First-principles data

distorted cubic TaN(100) without adsorbates, surface Ta atom (bonded to H and 4 N, and to Si of the adsorbate; 0.6 Å below the adsorbate-free surface's top heavy atom) beside reacted SiH3(NiPr2) (split into C6H16NSi (on N and Ta) and H (on Ta)), coverage = 0.65/nm2; RPBE ΔSCF on r2SCAN+rVV10 geometries (remark: its lab check passed, but had no case like this; the thin slab distorts; the surface is metastable, as it has a lower form; the slab is probably too thin, so it may be 0.4 eV off; its calibration, in a metal, may not carry over; other products may be lower); Ta 4f7/2 binding energy (referenced to the Fermi level, calibrated to one measured line): 23.11 eV